Calculations on L12 PdCu₃ (space group Pm3̄m) (uniaxially strained by -3% along [111], zero transverse strain) with DFT-r2SCAN yield an avg. NN distance r_NN of 2.548 Å, a d_min(Pd–first shell) of 2.548 Å and a first-shell Pd bond distance (max.) of 2.600 Å. With DFT-r2SCAN, we obtain for Ba7Sc3N2 (space group I4/mmm) (on the lattice of Ba7Bi3N2) an avg. NN distance r_NN of 2.820 Å and an avg. 1NN shell distance (Sc site) of 3.944 Å.